{"compound": "pyrochlore yttrium hafnate", "space_group": "Fd-3m, cubic", "method": "r²SCAN", "density ρ [g/cm³]": 7.51, "decomposition energy (negative if stable) [meV atom⁻¹]": 34, "cohesion energy [eV per atom]": 7.55}
{"compound": "orthorhombic Ni₂MoWP₄", "space_group": "Pmmn, orthorhombic", "method": "r²SCAN", "density ρ [g/cm³]": 8.07, "decomposition energy (negative if stable) [meV atom⁻¹]": -2, "cohesion energy [eV per atom]": 5.12, "density of states at the Fermi energy [per eV per atom]": 0.25}
{"compound": "rhombohedral Be₄Si₃BC₃N", "space_group": "R3m, rhombohedral", "method": "r²SCAN", "density ρ [g/cm³]": 2.89, "decomposition energy (negative if stable) [meV atom⁻¹]": 59, "cohesion energy [eV per atom]": 5.62}
{"compound": "hexagonal Ta₂HfSiB₄", "space_group": "P-6m2, hexagonal", "method": "GGA-PBEsol", "density ρ [g/cm³]": 11.55, "decomposition energy (negative if stable) [meV atom⁻¹]": 69, "density of states at the Fermi energy [per eV per atom]": 0.30}